Relaxed structures from a DFT study of Pb on Si's site at the perfect 60° dislocation in Si (Fd-3m)

They can include metastable forms and reference structures, such as a clean host or a free molecule. Learned potentials proposed many of the starting structures, and made any amorphous part.

The defect in the dipole's cell (PbSi575, charge -2), relaxed in r2SCAN:
576
Lattice="18.2425 -18.9558 -1.0481 21.6862 18.9558 0.6063 0 0 15.3992" pbc="T T T"
Si 23.817 -0.395 -0.178
Si 25.942 0.486 -0.17
Si 17.62 -2.762 -0.06
Si 19.848 -16.201 0.011
Si 22.122 -15.393 0.022
Si 15.471 -3.599 0.006
Si 22.08 -3.559 -0.021
Si 24.278 -2.738 0.003
Si 15.511 -15.441 0.067
Si 15.655 -13.09 0.136
Si 22.287 -13.029 0.072
Si 17.858 -12.253 0.09
Si 24.555 -12.265 0.112
Si 17.896 -9.894 0.109
Si 24.598 -9.874 0.11
Si 20.105 -9.086 0.084
Si 13.498 -6.836 0.146
Si 20.048 -6.724 0.053
Si 26.841 -6.652 0.124
Si 15.64 -5.952 0.088
Si 22.257 -5.924 0.052
Si 11.289 -3.179 0.141
Si 13.545 -9.155 0.176
Si 26.851 -9.077 0.169
Si 29.089 -5.762 0.183
Si 29.084 -3.302 0.174
Si 11.344 -9.885 0.343
Si 31.545 -2.63 0.349
Si 10.884 -0.93 0.327
Si 32.253 -0.325 0.448
Si 9.122 -6.141 0.482
Si 38.816 -0.433 0.516
Si 34.53 0.391 0.517
Si 6.905 -6.777 0.603
Si 9.133 -3.854 0.588
Si 34.977 2.725 0.73
Si 4.971 -2.736 0.755
Si 30.806 3.841 0.894
Si 33.035 6.764 0.88
Si 5.425 -0.403 0.968
Si 7.699 0.316 1.036
Si 1.151 0.419 0.975
Si 30.817 6.128 1.001
Si 29.059 0.913 1.149
Si 8.402 2.621 1.133
Si 28.595 9.872 1.14
Si 28.648 3.162 1.336
Si 10.839 3.287 1.341
Si 10.843 5.739 1.298
Si 26.438 6.823 1.337
Si 13.091 9.036 1.325
Si 26.394 9.141 1.307
Si 24.288 13.076 1.348
Si 17.673 5.911 1.432
Si 24.29 5.952 1.399
Si 13.096 6.618 1.365
Si 19.884 6.71 1.43
Si 19.83 9.072 1.4
Si 15.339 9.853 1.375
Si 22.039 9.884 1.374
Si 15.387 12.246 1.373
Si 22.083 12.242 1.394
Si 17.658 13.013 1.413
Si 24.439 15.428 1.418
Si 15.62 2.723 1.493
Si 22.306 2.752 1.543
Si 17.827 3.547 1.513
Si 24.45 3.604 1.484
Si 17.856 15.376 1.478
Si 20.122 16.187 1.483
Si 13.97 -0.459 1.671
Si 20.533 -0.411 1.729
Si 16.108 0.386 1.661
Si 22.709 0.409 1.737
Si 27.189 -0.285 1.755
Si 18.782 -15.398 1.947
Si 18.742 -3.57 1.885
Si 25.54 -3.495 1.946
Si 14.367 -2.81 1.924
Si 20.921 -2.759 1.878
Si 16.552 -16.248 1.971
Si 18.948 -13.04 2.004
Si 21.181 -12.233 1.998
Si 21.226 -9.867 2.008
Si 16.799 -9.102 2.039
Si 23.462 -9.077 2.025
Si 16.736 -6.748 2.014
Si 23.42 -6.698 1.987
Si 18.919 -5.929 1.97
Si 25.654 -5.881 2.024
Si 12.354 -3.908 2.046
Si 27.784 -2.605 2.021
Si 14.59 -12.271 2.069
Si 14.616 -9.933 2.097
Si 27.976 -9.923 2.113
Si 30.225 -6.623 2.134
Si 12.432 -6.191 2.123
Si 32.511 -5.885 2.241
Si 10.238 -9.164 2.307
Si 32.64 -3.5 2.282
Si 34.985 -2.768 2.346
Si 31.184 0.707 2.266
Si 10.226 -6.863 2.367
Si 35.523 -0.444 2.438
Si 8.115 -2.947 2.548
Si 37.784 0.375 2.457
Si 5.856 -5.954 2.552
Si 5.925 -3.625 2.647
Si 33.977 3.603 2.671
Si 10.839 -0.899 2.773
Si 31.767 2.934 2.759
Si 34.068 5.935 2.775
Si 2.193 -0.394 2.9
Si 4.471 0.418 2.938
Si 8.561 -0.663 2.956
Si 4.966 2.749 2.994
Si 29.721 6.829 2.976
Si 29.697 9.133 3.036
Si 7.304 3.472 3.059
Si 7.427 5.861 3.094
Si 27.553 6.051 3.242
Si 9.711 6.6 3.197
Si 11.961 9.899 3.219
Si 25.304 9.943 3.226
Si 12.148 2.622 3.321
Si 14.287 5.867 3.309
Si 16.517 6.688 3.345
Si 23.183 6.743 3.319
Si 16.477 9.066 3.309
Si 23.129 9.094 3.293
Si 18.714 9.855 3.325
Si 18.763 12.22 3.336
Si 25.334 12.27 3.258
Si 20.999 13.029 3.331
Si 25.559 2.806 3.417
Si 14.395 3.487 3.384
Si 21.169 3.561 3.446
Si 27.651 3.725 3.369
Si 21.003 5.919 3.361
Si 21.187 15.386 3.395
Si 23.42 16.229 3.374
Si 12.684 0.303 3.499
Si 18.988 2.749 3.46
Si 17.215 -0.425 3.628
Si 19.376 0.403 3.622
Si 23.927 -0.387 3.682
Si 26.095 0.496 3.682
Si 22.102 -3.553 3.816
Si 17.619 -2.769 3.796
Si 24.318 -2.737 3.838
Si 19.848 -16.197 3.86
Si 15.493 -15.441 3.901
Si 22.119 -15.384 3.871
Si 22.287 -13.023 3.921
Si 17.856 -12.255 3.937
Si 20.106 -9.084 3.932
Si 20.05 -6.72 3.899
Si 15.637 -5.96 3.943
Si 22.262 -5.92 3.898
Si 15.475 -3.605 3.851
Si 11.213 -2.999 3.857
Si 15.648 -13.086 3.973
Si 24.554 -12.259 3.959
Si 17.895 -9.894 3.957
Si 24.599 -9.87 3.958
Si 26.851 -9.073 4.017
Si 26.841 -6.649 3.971
Si 29.089 -5.763 4.031
Si 29.082 -3.312 3.978
Si 13.547 -9.188 4.055
Si 13.51 -6.877 4.05
Si 11.34 -9.91 4.199
Si 31.507 -2.642 4.189
Si 32.076 -0.308 4.208
Si 9.132 -6.095 4.32
Si 34.423 0.399 4.324
Si 6.915 -6.75 4.445
Si 9.126 -3.795 4.413
Si 38.821 -0.44 4.366
Si 5.003 -2.737 4.621
Si 34.95 2.723 4.561
Si 33.025 6.736 4.738
Si 1.134 0.427 4.816
Si 30.814 3.781 4.768
Si 5.53 -0.414 4.858
Si 30.808 6.081 4.862
Si 7.872 0.295 4.973
Si 8.436 2.629 4.993
Si 28.598 9.896 4.984
Si 10.849 5.747 5.15
Si 26.427 6.861 5.131
Si 26.391 9.173 5.127
Si 10.855 3.297 5.198
Si 24.292 5.957 5.235
Si 13.096 6.633 5.21
Si 13.085 9.057 5.164
Si 15.337 9.857 5.224
Si 22.041 9.882 5.228
Si 15.383 12.247 5.223
Si 22.086 12.241 5.246
Si 24.296 13.071 5.209
Si 15.611 2.719 5.34
Si 28.725 2.986 5.323
Si 24.441 3.606 5.32
Si 17.671 5.906 5.283
Si 19.883 6.706 5.284
Si 19.832 9.07 5.251
Si 17.652 13.01 5.261
Si 17.828 15.371 5.311
Si 24.463 15.425 5.28
Si 20.102 16.184 5.322
Si 22.298 2.757 5.381
Si 17.824 3.54 5.365
Si 13.838 -0.505 5.495
Si 16.006 0.372 5.496
Si 22.706 0.413 5.545
Si 20.543 -0.412 5.553
Si 18.746 -3.574 5.73
Si 20.924 -2.76 5.712
Si 27.249 -0.312 5.676
Si 16.536 -16.243 5.811
Si 18.773 -15.402 5.793
Si 21.178 -12.236 5.848
Si 23.416 -6.703 5.838
Si 18.928 -5.931 5.82
Si 12.283 -3.74 5.811
Si 25.535 -3.506 5.794
Si 14.37 -2.813 5.764
Si 27.786 -2.638 5.835
Si 18.943 -13.043 5.853
Si 14.607 -12.285 5.924
Si 21.223 -9.87 5.858
Si 16.805 -9.1 5.889
Si 23.46 -9.082 5.875
Si 16.745 -6.745 5.864
Si 12.384 -6.066 5.94
Si 25.65 -5.889 5.875
Si 14.634 -9.957 5.957
Si 27.977 -9.918 5.961
Si 30.225 -6.616 5.987
Si 10.242 -9.146 6.147
Si 32.51 -5.874 6.091
Si 32.639 -3.484 6.126
Si 10.217 -6.843 6.207
Si 34.985 -2.763 6.189
Si 35.482 -0.431 6.246
Si 31.38 0.651 6.223
Si 37.763 0.379 6.284
Si 5.873 -5.95 6.408
Si 8.176 -2.947 6.423
Si 29.099 0.884 6.406
Si 5.969 -3.618 6.513
Si 34.02 3.611 6.534
Si 31.828 2.934 6.632
Si 34.085 5.94 6.631
Si 2.174 -0.39 6.724
Si 4.432 0.43 6.744
Si 4.966 2.754 6.834
Si 29.712 6.851 6.815
Si 8.762 -0.722 6.914
Si 7.304 3.488 6.899
Si 7.427 5.871 6.938
Si 29.7 9.152 6.876
Si 9.711 6.607 7.045
Si 27.58 3.894 7.133
Si 27.506 6.177 7.059
Si 23.137 9.089 7.145
Si 11.962 9.904 7.07
Si 25.322 9.917 7.086
Si 25.352 12.255 7.114
Si 12.15 2.591 7.178
Si 25.551 2.822 7.242
Si 14.392 3.476 7.233
Si 14.283 5.859 7.152
Si 21.013 5.916 7.212
Si 16.513 6.683 7.194
Si 23.197 6.736 7.17
Si 16.475 9.062 7.156
Si 18.711 9.852 7.173
Si 18.76 12.217 7.182
Si 20.995 13.027 7.177
Si 21.179 15.383 7.228
Si 23.405 16.234 7.208
Si 18.994 2.748 7.31
Si 21.178 3.556 7.298
Si 17.217 -0.421 7.444
Si 12.747 0.276 7.424
Si 23.812 -0.396 7.511
Si 19.392 0.4 7.452
Si 25.938 0.483 7.477
Si 17.621 -2.763 7.639
Si 19.848 -16.201 7.706
Si 22.122 -15.393 7.719
Si 22.258 -5.925 7.749
Si 15.472 -3.599 7.706
Si 22.079 -3.561 7.654
Si 24.277 -2.739 7.666
Si 15.51 -15.442 7.765
Si 15.654 -13.09 7.834
Si 22.287 -13.029 7.77
Si 17.858 -12.254 7.788
Si 24.555 -12.266 7.811
Si 17.896 -9.895 7.808
Si 24.599 -9.874 7.809
Si 20.105 -9.086 7.783
Si 13.499 -6.836 7.846
Si 20.048 -6.724 7.752
Si 26.841 -6.652 7.82
Si 15.64 -5.952 7.788
Si 29.083 -3.3 7.799
Si 11.29 -3.179 7.843
Si 13.545 -9.154 7.876
Si 26.852 -9.077 7.868
Si 29.088 -5.761 7.889
Si 11.345 -9.884 8.043
Si 10.885 -0.93 8.028
Si 31.542 -2.629 8.054
Si 32.248 -0.324 8.144
Si 9.122 -6.141 8.183
Si 38.816 -0.433 8.205
Si 34.526 0.391 8.214
Si 6.905 -6.778 8.304
Si 9.134 -3.854 8.289
Si 34.975 2.724 8.427
Si 4.972 -2.736 8.454
Si 30.807 3.844 8.592
Si 33.036 6.765 8.579
Si 5.425 -0.403 8.666
Si 7.699 0.315 8.734
Si 1.151 0.419 8.668
Si 30.817 6.13 8.7
Si 8.402 2.621 8.831
Si 28.595 9.871 8.84
Si 29.051 0.916 8.853
Si 28.651 3.166 9.037
Si 10.839 3.287 9.039
Si 10.843 5.739 8.993
Si 26.439 6.821 9.037
Si 13.092 9.035 9.001
Si 26.394 9.14 9.007
Si 24.288 13.076 9.047
Si 17.675 5.91 9.13
Si 24.294 5.942 9.096
Si 13.096 6.618 9.052
Si 19.885 6.709 9.129
Si 19.831 9.071 9.098
Si 15.339 9.854 9.07
Si 22.04 9.882 9.074
Si 15.387 12.248 9.069
Si 22.083 12.24 9.092
Si 17.658 13.013 9.108
Si 17.856 15.376 9.145
Si 24.439 15.427 9.114
Si 15.622 2.722 9.192
Si 22.308 2.751 9.24
Si 17.828 3.546 9.213
Si 24.457 3.59 9.176
Si 20.123 16.187 9.163
Si 13.972 -0.459 9.371
Si 20.534 -0.412 9.425
Si 27.14 -0.233 9.415
Si 16.111 0.386 9.36
Si 22.709 0.409 9.431
Si 27.66 -2.535 9.526
Si 18.784 -15.399 9.644
Si 18.75 -3.569 9.581
Si 25.489 -3.5 9.614
Si 14.37 -2.81 9.625
Si 20.933 -2.76 9.569
Si 16.556 -16.247 9.666
Si 18.948 -13.04 9.702
Si 21.181 -12.235 9.696
Si 21.225 -9.869 9.707
Si 16.801 -9.101 9.738
Si 23.46 -9.081 9.724
Si 16.738 -6.747 9.713
Si 23.42 -6.701 9.687
Si 18.922 -5.929 9.669
Si 25.655 -5.887 9.721
Si 12.357 -3.908 9.747
Si 14.591 -12.27 9.768
Si 14.617 -9.932 9.796
Si 27.976 -9.931 9.809
Si 30.24 -6.669 9.816
Si 12.433 -6.191 9.823
Si 32.518 -5.89 9.944
Si 10.238 -9.165 10.006
Si 32.704 -3.503 9.954
Si 35.028 -2.771 10.025
Si 31.185 0.706 9.968
Si 10.226 -6.863 10.067
Si 35.537 -0.441 10.129
Si 37.794 0.376 10.149
Si 8.113 -2.946 10.249
Si 5.855 -5.954 10.252
Si 5.923 -3.625 10.347
Si 33.977 3.604 10.37
Si 10.839 -0.898 10.474
Si 31.765 2.936 10.457
Si 34.068 5.936 10.474
Si 2.191 -0.394 10.596
Si 4.47 0.416 10.635
Si 8.561 -0.663 10.655
Si 4.964 2.747 10.692
Si 29.721 6.828 10.677
Si 29.697 9.132 10.736
Si 7.302 3.469 10.757
Si 7.425 5.856 10.792
Si 27.553 6.05 10.942
Si 9.71 6.595 10.895
Si 11.972 9.87 10.902
Si 25.304 9.943 10.925
Si 12.148 2.623 11.02
Si 14.285 5.87 11.003
Si 16.518 6.687 11.042
Si 23.187 6.735 11.017
Si 16.477 9.066 11.006
Si 23.13 9.089 10.993
Si 18.714 9.856 11.023
Si 18.765 12.222 11.032
Si 25.333 12.27 10.958
Si 21 13.03 11.028
Si 25.559 2.804 11.121
Si 14.395 3.489 11.081
Si 21.173 3.56 11.145
Si 27.651 3.723 11.069
Si 21.005 5.918 11.061
Si 21.181 15.387 11.085
Si 23.416 16.229 11.069
Si 12.685 0.303 11.198
Si 18.991 2.748 11.16
Si 17.219 -0.425 11.328
Si 19.382 0.401 11.322
Si 23.915 -0.385 11.382
Si 26.08 0.494 11.387
Si 22.103 -3.553 11.517
Si 17.629 -2.768 11.496
Si 24.315 -2.733 11.538
Si 19.846 -16.2 11.559
Si 15.509 -15.431 11.6
Si 22.116 -15.39 11.57
Si 22.281 -13.031 11.62
Si 17.861 -12.251 11.636
Si 20.107 -9.083 11.631
Si 20.052 -6.719 11.599
Si 15.639 -5.959 11.643
Si 22.264 -5.92 11.599
Si 15.483 -3.604 11.551
Si 11.212 -2.999 11.556
Si 15.654 -13.079 11.673
Si 24.546 -12.273 11.658
Si 17.898 -9.892 11.656
Si 24.587 -9.889 11.658
Si 26.835 -9.104 11.717
Si 13.511 -6.876 11.75
Si 26.823 -6.694 11.671
Si 29.094 -5.946 11.736
Pb 29.137 -3.25 11.653
Si 13.548 -9.188 11.755
Si 11.341 -9.91 11.898
Si 31.76 -2.578 11.904
Si 32.153 -0.25 11.91
Si 9.131 -6.095 12.02
Si 34.474 0.43 12.026
Si 6.915 -6.75 12.145
Si 9.125 -3.795 12.113
Si 38.822 -0.44 12.065
Si 4.997 -2.737 12.321
Si 34.97 2.746 12.262
Si 33.026 6.736 12.438
Si 1.135 0.424 12.515
Si 30.813 3.781 12.47
Si 5.526 -0.414 12.558
Si 30.808 6.081 12.563
Si 7.87 0.294 12.673
Si 8.434 2.628 12.692
Si 28.597 9.896 12.684
Si 10.848 5.745 12.849
Si 26.426 6.861 12.832
Si 26.39 9.173 12.827
Si 10.854 3.296 12.898
Si 24.293 5.952 12.938
Si 13.097 6.628 12.909
Si 13.089 9.048 12.863
Si 15.339 9.851 12.923
Si 22.041 9.883 12.925
Si 15.392 12.241 12.922
Si 22.085 12.242 12.945
Si 24.294 13.072 12.909
Si 15.611 2.722 13.04
Si 28.725 2.983 13.024
Si 24.444 3.599 13.03
Si 17.671 5.906 12.982
Si 19.883 6.707 12.983
Si 19.83 9.071 12.95
Si 17.659 13.008 12.961
Si 17.841 15.369 13.011
Si 24.455 15.427 12.98
Si 20.11 16.183 13.021
Si 22.299 2.757 13.084
Si 17.825 3.54 13.064
Si 13.839 -0.504 13.194
Si 16.007 0.375 13.196
Si 20.546 -0.412 13.258
Si 22.708 0.414 13.253
Si 18.754 -3.572 13.434
Si 20.935 -2.76 13.421
Si 27.216 -0.279 13.415
Si 16.54 -16.242 13.513
Si 18.776 -15.402 13.495
Si 21.178 -12.238 13.549
Si 23.417 -6.705 13.539
Si 18.929 -5.93 13.52
Si 12.285 -3.74 13.509
Si 25.494 -3.51 13.522
Si 14.372 -2.813 13.462
Si 18.943 -13.043 13.554
Si 14.609 -12.284 13.624
Si 21.222 -9.871 13.559
Si 16.806 -9.099 13.589
Si 23.458 -9.085 13.575
Si 16.746 -6.744 13.564
Si 12.385 -6.066 13.639
Si 25.652 -5.894 13.577
Si 14.635 -9.956 13.657
Si 27.976 -9.926 13.664
Si 30.241 -6.664 13.705
Si 27.673 -2.575 13.718
Si 10.242 -9.147 13.846
Si 32.52 -5.882 13.788
Si 10.217 -6.843 13.906
Si 32.709 -3.492 13.861
Si 35.028 -2.765 13.909
Si 31.39 0.652 13.926
Si 35.498 -0.428 13.954
Si 37.775 0.38 13.99
Si 5.872 -5.949 14.107
Si 8.174 -2.947 14.122
Si 29.105 0.88 14.1
Si 5.966 -3.617 14.212
Si 34.023 3.613 14.236
Si 31.829 2.936 14.334
Si 34.086 5.941 14.331
Si 2.17 -0.39 14.427
Si 4.429 0.429 14.446
Si 4.964 2.753 14.535
Si 29.713 6.85 14.515
Si 8.76 -0.721 14.614
Si 7.303 3.485 14.6
Si 7.424 5.867 14.639
Si 29.701 9.151 14.576
Si 9.71 6.601 14.747
Si 27.577 3.893 14.834
Si 27.506 6.176 14.759
Si 23.135 9.091 14.844
Si 11.971 9.873 14.785
Si 25.321 9.918 14.785
Si 25.35 12.256 14.814
Si 12.149 2.592 14.878
Si 14.39 3.479 14.934
Si 14.281 5.862 14.857
Si 21.012 5.917 14.912
Si 16.513 6.683 14.894
Si 23.195 6.738 14.869
Si 16.475 9.061 14.858
Si 18.71 9.853 14.874
Si 18.761 12.218 14.885
Si 20.995 13.028 14.879
Si 21.172 15.385 14.937
Si 23.4 16.234 14.912
Si 18.994 2.748 15.01
Si 25.548 2.825 14.967
Si 21.177 3.558 14.999
Si 17.217 -0.42 15.144
Si 12.746 0.277 15.123
Si 19.392 0.401 15.154
